Simulation summary

- bare Ru(0001), reaction Hf(NO3)4 → HfN4O12* (with its ring open) at a full inhibitor layer of acetic acid (bound by AcOH → C2H3O2* + ½ H2; 7.6 per nm²), less one molecule per cell,, 1.57 nm² cell: r2SCAN+rVV10 transition-state Bader charge of the reacting Ru atom 0.25 e, transition-state Bader charge of the reacting O atom -0.83 e, transition-state Bader charge of the reacting N atom 0.37 e
- removal of one neutral fluorine atom from WFCl⁺ in vacuum to leave WCl⁺: ωB97M-V//ωB97X-D3(BJ) (remark: not checked against measurements) ΔE of dissociation at 0 K 5.66 eV
- gas-phase dissociative ionization e⁻ + CH2(SiMe3)2 → (CH3)2SiCH2Si(CH3)3⁺ (rearranged) + CH3 + 2 e⁻, parent molecule: bis(trimethylsilyl)methane: r2SCAN-D4//ωB97X-D3(BJ) (remark: not checked against measurements) thermodynamic energy threshold E_thr at 0 K 9.33 eV
- isolated Ru adatom at the A-type step (square microfacet) of Cu(111): transition-state theory on PBEsol with r2SCAN+rVV10's prefactor (remark: the same calculation in r2SCAN+rVV10 missed its lab check on barriers; the adatom is metastable, as it's lower once it enters or rearranges the surface; only a scale, as the barrier is under 3 kT) terrace diffusion hop rate per path at 25 °C 7.6e+10 s⁻¹, terrace diffusion hop rate per path at 100 °C 1.4e+11 s⁻¹, terrace diffusion hop rate per path at 250 °C 2.7e+11 s⁻¹, terrace diffusion hop rate per path at 400 °C 3.9e+11 s⁻¹
- gas-phase reaction Al(CH3CH(CH3)O)(N(CH3)2)2 → AlH(CH3CH(CH3)O)(N(CH3)2) + CH3NCH2: r2SCAN+rVV10//PBE0-D3(BJ) (remark: the same calculation in ωB97M-V missed its lab check on main-group barriers; the saddle lies below the separated products) enthalpy of activation at 298 K for a single step 160.6 kJ mol⁻¹
- Si, monovacancy paired with oxygen at an interstitial site (V(Si)–O(i)), charge +1, spin 1/2, about C2v symmetry, nucleus: Si with 4 Si at 2.33 to 2.38 Å, 2.33 Å from the atom with the most spin, mean of 2 alike: PBEsol on HSE06 geometries (remark: another electronic state than HSE06's) N↑ − N↓ in the atom's Voronoi cell 0.005 electrons
- cyclo[CH(CH2CH3)CH2CH2CH2CH2] adsorbed on Al-terminated RuAl(100): rev-vdW-DF2 (remark: this method missed its lab check on binding energies) free energy of adsorption with harmonic vibrational contributions at 200 °C and 10 Pa 0.66 eV, free energy of adsorption with harmonic vibrational contributions at 300 °C and 10 Pa 0.92 eV, free energy of adsorption with harmonic vibrational contributions at 400 °C and 10 Pa 1.16 eV
- nickel-doped Hf0.5Zr0.5O2, antipolar orthorhombic phase (Pbca), 9.38% of cation sites doped, 4.69% of oxygen sites vacant as compensation, zero pressure, one Zr15Hf14Ni3O61 SQS: r2SCAN+rVV10 (remark: an electronic state is unsure) effective coordination of O atoms 3.4, mean bond distance of O to its bonded neighbours 2.125 angstrom